Simulation summary

When the etch step (*Si)(*SiH)2SiI + I2(g) → (*Si)(*SiH)SiI2 + *SiHI (I2 breaking the Si-Si chain bond) on Si(110), with one H on each top Si atom (1.25 nm² cell) is calculated with transition-state theory on RPBE//r2SCAN+rVV10 (remark: r2SCAN+rVV10 missed its lab check on barriers; a lower path may exist), the log10 of the rate of crossing the barrier in s⁻¹ (from the gas at 1 Torr, per free site, 25 °C) is -49.3, the log10 of the rate of crossing the barrier in s⁻¹ (from the gas at 1 Torr, per free site, 250 °C) is -27.6 and the log10 of the rate of crossing the barrier in s⁻¹ (from the gas at 1 Torr, per free site, 600 °C) is -16.0.
When an ordered monolayer of the phosphonic acid C18H39O3P (R-PO(OH)2 → RPO3* + H2, R = octadecyl) on unmodified rhodium (111) (3.22 molecules/nm², 1 per cell) is calculated with rev-vdW-DF2 (remark: not checked against measurements), the reaction energy per molecule (from the uncoated surface and the gas, negative if favourable) is -2.22 eV, the reaction energy per area (from the uncoated surface and the gas, negative if favourable) is -7.1 eV/nm² and the work function of the uncoated surface is 5.46 eV.
We ran r2SCAN on HSE06 geometries on substitutional Sr on the La site neighboring substitutional Y on the La site (Sr_La–Y_La) in hexagonal lanthana (charge 0, spin 1/2, about C1 symmetry, nucleus: Y with 6 O at 2.21 to 2.47 Å, part of the defect, 2.42 Å from the atom with the most spin) (remark: a lower, rearranged state exists; the isotropic part lacks core polarization) and found that its isotropic ⁸⁹Y hyperfine coupling a is 9.04 MHz and its axial ⁸⁹Y hyperfine coupling b (A∥ = a + 2b) is 0.28 MHz.
We ran PBEsol on r2SCAN geometries on Ga on C's site in WC (space group P-6m2) (remark: not checked against measurements) and found that its solution energy (against bulk Ga and diamond) is 5.81 eV.
When an O atom (bonded to 1 Ga and 2 Zn; 2.82 Å from the defect) at interstitial H (charge +1; as a hydroxyl; nearest metals Zn at 2.4 Å, Zn at 2.4 Å, Zn at 2.4 Å, Zn at 2.6 Å and In at 2.7 Å) in amorphous mixed oxide of indium, gallium and zinc in the atomic proportions 1:1:4 is calculated with LAK on r2SCAN geometries (remark: such values missed their lab check; a learned potential made the glass; includes a lasting rearrangement of the glass), the quadrupole coupling C_Q of ¹⁷O is 4.58 MHz.
When an In atom (bonded to 6 O; 3.57 Å from the defect) at an O vacancy (charge +2; the missing O was bonded to 2 Ga and 2 Zn; nearest metals Ga at 2.1 Å, Zn at 2.2 Å, Zn at 2.3 Å, Ga at 2.4 Å and In at 3.4 Å) in amorphous InGaZnO4 generated with a cooling rate of 3 K/ps is calculated with r2SCAN meta-GGA (remark: not checked against measurements; a learned potential made the glass; without the cell's charged background, about 0.2 eV higher per unit of positive charge; with the core hole its sign may differ), the initial-state In 1s binding-energy shift (relative to its element's mean in the defect-free film) is 0.41 eV and the initial-state In 1s binding-energy shift (relative to the same atom without the defect) is 0.17 eV.
When substitutional O on the P site neighboring a H interstitial defect (O_P–H_i) in gallium(III) phosphide (charge +2, Cs symmetry, local vibrational mode: the 4th highest of 4, in a phonon gap) is calculated with r2SCAN meta-GGA, the share of the mode's kinetic energy (on the defect's O) is 0.61, the share of the mode's kinetic energy (on a Ga 2.06 Å from the defect's O, the higher in share of 2 such) is 0.09, the share of the mode's kinetic energy (on a Ga 2.06 Å from the defect's O, the lower in share of 2 such) is 0.08 and the angle of the motion from a ⟨100⟩ direction (for the defect's O) is 13 degrees.
We ran r2SCAN with a full core hole on an O atom (of a hydroxyl; neighbours In at 2.18 Å (which has 6 O), In at 2.29 Å (6 O), In at 2.56 Å (6 O); H at 0.975 Å; 0.97 Å from the defect) at interstitial H (charge +1; as a hydroxyl; nearest metals Zn at 2.5 Å, In at 2.6 Å, In at 2.7 Å, In at 2.9 Å and In at 3.1 Å) in a-In-Zn-O (cation ratio In:Zn = 5:1) (1 eV smearing, energy calibration from the experimental ZnO peak position) (remark: not checked against measurements; a learned potential made the glass) and found that its peak cross-section of the O K-edge absorption (1st of 3 peaks) is 0.96 Mb, its peak cross-section of the O K-edge absorption (2nd of 3 peaks) is 1.42 Mb and its peak cross-section of the O K-edge absorption (3rd of 3 peaks) is 0.49 Mb.
When substitutional Al on the Hf site neighboring substitutional S on the O site (Al_Hf–S_O) in monoclinic hafnia (space group P2_1/c) (defect charge +3, O site with CN = 3, host d(O–Hf) = 2.04–2.14 Å) is calculated with r2SCAN meta-GGA (remark: such values missed their lab check), the initial-state O 1s binding-energy shift from the perfect crystal (one atom 3.2 Å from the defect's centre) is 0.72 eV, the initial-state O 1s binding-energy shift from the perfect crystal (one atom 3.3 Å from the defect's centre) is 0.78 eV, the initial-state O 1s binding-energy shift from the perfect crystal (one atom 3.4 Å from the defect's centre) is 0.68 eV, the initial-state O 1s binding-energy shift from the perfect crystal (one atom 3.5 Å from the defect's centre) is 0.97 eV, the initial-state O 1s binding-energy shift from the perfect crystal (one atom 3.8 Å from the defect's centre) is 1.07 eV and the initial-state O 1s binding-energy shift from the perfect crystal (one atom 5.6 Å from the defect's centre) is 0.88 eV.
When an amorphous mixed oxide of indium, gallium and zinc in the atomic proportions 2:1:3 (sample 5, generated by quenching, no defect introduced) is calculated with r2SCAN ΔSCF (remark: such values missed their lab check; a learned potential made the glass), the change in the mean binding-energy difference O 1s less In 3d (relative to crystalline In2O3) is 0.13 eV, the change in the mean binding-energy difference O 1s less Ga 2p (relative to crystalline β-Ga2O3) is -0.22 eV and the change in the mean binding-energy difference O 1s less Zn 2p (relative to crystalline ZnO) is -0.36 eV.
When hydroxylated bixbyite Y2O3(111) (3.1 bridging OH per nm²) with adsorbed WCl5 (coverage 0.52 per nm², reacted: split into WCl4 (on O and Y) and Cl (on Y), 1 W-Cl bond opened) is calculated with HSE06-D3//r2SCAN+rVV10 (remark: not checked against measurements; other products may be lower), the reactive adsorption energy from the gas (negative if exothermic) is -5.37 eV.
When the tetragonal polymorph of ZrO2 (P42/nmc) with titanium replacing 12.5% of the host cations (lattice-matched to the polar phase's (111) plane under -2% biaxial strain, own minimum-energy orientation, cation disorder from a single Zr28Ti4O64 SQS) is calculated with HSE06 on r2SCAN+rVV10 geometries (remark: not checked against measurements; the tetragonal cell is distorted, and is tetragonal only on average), the highest filled level relative to the polar Pca21 film's (aligned at the anions) is -0.14 eV and the lowest empty level relative to the polar Pca21 film's (aligned at the anions) is -0.03 eV.
We ran HSE06 ΔSCF on r2SCAN geometries on an In atom (with a share of the trapped electrons; neighbours O at 2.15, 2.16, 2.19 and 2.27 Å; nearest metal Ga at 2.65 Å; 1.77 Å from the defect) at an O vacancy holding one H (charge -1; as H on metal; the missing O was bonded to 1 In and 2 Ga; nearest metals Ga at 1.7 Å, In at 1.8 Å, Ga at 2.2 Å, Ga at 3.2 Å and Ga at 3.3 Å) in amorphous In-Ga oxide (In:Ga = 1:5) (remark: not checked against measurements; a learned potential made the glass; metals trap two of the electrons, and in HSE06 such forms are almost never as stable as charge +1; without the cell's charged background, about 0.2 eV higher per unit of positive charge) and found that its core-level In 3d binding-energy shift (relative to its element's mean in the defect-free film) is -0.38 eV.
We ran r2SCAN meta-GGA on a Ga atom (bonded to 4 O; 3.95 Å from the defect) at interstitial H (charge -1; as a hydroxyl; nearest metals Ga at 2.5 Å, Ga at 2.7 Å, Ga at 3.1 Å, Ga at 3.3 Å and Ga at 3.3 Å) in a-Ga-Zn-O (cation ratio Ga:Zn = 2:1) (remark: such values missed their lab check; a learned potential made the glass; metals trap two of the electrons; includes a lasting rearrangement of the glass; the sign means little, as η is near 1) and found that its quadrupole coupling C_Q of ⁷¹Ga is -15.8 MHz and its field-gradient asymmetry η is 0.91.
When an added Br atom (bonded to 1 Si at 2.23 Å; 1.5 Å into the amorphous SiO2 from the Si0.75Ge0.25/SiO2 interface at the channel's lower face) at a Si dangling bond (backed by two Ge and one O) with added Br (charge 0; 0.6 Å into the amorphous SiO2 from the Si0.75Ge0.25/SiO2 interface at the channel's lower face) in a stack of HfO2/SiO2 on s-Si0.75Ge0.25(001) (pseudomorphic to Si) is calculated with HSE06 ΔSCF (remark: atoms' shifts narrowly missed their lab check; one small model of the interface; the alloy is an ordered stand-in), the core-level Br 3d5/2 binding energy (from the valence band maximum of Si0.75Ge0.25, calibrated to one measured line) is 69.16 eV.
We ran r2SCAN on HSE06 geometries on substitutional F on the O site neighboring substitutional F on the O site (F_O–F_O) in magnesia (charge +1, spin 1/2, about D2h symmetry, nucleus: O with 6 Mg at 2.09 to 2.12 Å, 3.64 Å from the atom with the most spin, mean of 8 alike) (remark: this charge is never the stable one; the sign means little, as η is near 1) and found that its quadrupole coupling eQVzz/h of ¹⁷O is -0.18 MHz.
When substitutional Co on the As site (Co_As) in α-arsenic selenide (4e Wyckoff site, 3 Se neighbours, mean distance 2.42 Å) is calculated with r2SCAN+rVV10 with HSE06 band edges (remark: such peaks were too low in GaN; this method missed its lab check on levels), the emission peak if radiative (electron capture at charge 0) is 1.07 eV.
We ran ωB97X-D3(BJ) on gaseous Y(NHMe)3 (name: tris(methylamido)yttrium) and found that its Hirshfeld charge on the Y atom is 0.85 e and its Hirshfeld charge on each methylamido ligand is -0.29 e.
We ran LC-ωPBE + transition-state theory with a kT/h prefactor on a Si dangling bond (backed by two Si and one Ge, a model of the Pb1 centre) near the interface of SiO2 layer on Si0.75Ge0.25(001) strained to match silicon in-plane (1.0 Å into the Si0.75Ge0.25 from interface 1, total charge 0, reaction: Si• + NH3 → Si-NH2 + H) (remark: one path at one site in one model; the bonds that change differ from those named; the released atom ends up bonded, not free; not checked against measurements) and found that its log10 of the zero-point-corrected forward rate per second (at 125 °C) is -8.5 and its log10 of the zero-point-corrected forward rate per second (at 400 °C) is 0.5.
When the band of the symmetric Mo-O stretch of O bonded to In and Mo (one mode per cell) at the reacting site after the step MoO2Cl2 → MoO2Cl* + Cl* on InAs(110) (bare) (A_cell = 1.6 nm²) is calculated with r2SCAN+rVV10 (remark: the product may have lower forms), the mean length of the stretching bonds is 1.721 Å and the Cartesian force constant between the bond's two atoms (along the bond) is 39.2 eV/Å².
We ran r2SCAN+rVV10 on a supported Ta4 cluster on low-cristobalite SiO2(101) covered with OSiMe3 at 2.4 groups/nm² and OH at 2.4 groups/nm² (lowest-energy geometry found, no chemical reaction with the support) (remark: this method missed its lab check; an atom lies within the surface; may include a change of the surface itself; includes the cost of raising sunken adatoms to the surface; rests on an intact structure that is metastable against reacting with the surface) and found that its binding energy per atom against isolated adatoms (positive if bound) is 3.63 eV and its energy to detach one atom as an isolated adatom is 5.17 eV.
When substitutional N on the O site neighboring substitutional Si on the Zr site (N_O–Si_Zr) in monoclinic zirconium dioxide (space group P2_1/c) (charge 0, spin 1/2, on the O site with 4 Zr at a mean 2.21 Å, about C1 symmetry, nucleus: Zr with 6 O at 2.03 to 2.26 Å and 1 N at 2.46 Å, 2.46 Å from the atom with the most spin) is calculated with HSE06 hybrid DFT (remark: this charge is never the stable one; the isotropic part is numerically unsure by about 3 MHz; the isotropic part lacks core polarization), the principal ⁹¹Zr hyperfine value (smallest in size) is -0.69 MHz, the principal ⁹¹Zr hyperfine value (middle in size) is -1.15 MHz and the principal ⁹¹Zr hyperfine value (largest in size) is -9.64 MHz.
We ran r2SCAN molecular dynamics on the recoil ejection of Si from the surface of NH2/NH-terminated a-Si3N4, reconstructed, then dosed with HF at 3.4 nm⁻² (kick along the outward normal to the Si atom and not to its ligands, which has 3 Si-N and 1 Si-F bonds to the surface or its ligands and lies 2.02 Å below the highest atom, 1.16 nm² cell at 0 K, one trajectory after a recoil of 19.0 eV, the departing fragment being the kicked atoms with any ligands that hung on them, less any that have broken away) (remark: a learned potential made the glass) and found that its rise of the departing fragment (at 112.81 fs) is 3.52 Å and its rise of the departing fragment (at 135.27 fs) is 4.01 Å.
We ran ωB97M-V/C-PCM//B3LYP-D4 on the aqueous cleavage of the Si-O bond of SiH(GeH3)2-OH (a cluster model of SiGe) by F⁻ (3 further explicit waters, etchant at 1 mol/L, associative path) (remark: this method missed its lab check; rough, as its top isn't a saddle) and found that its Gibbs energy barrier at 25 °C (largest rise from the reactants or any minimum reached first) is 85.2 kJ/mol and its log10 of the Eyring rate per bond in s⁻¹ (25 °C, 1 mol/L of etchant) is -2.1.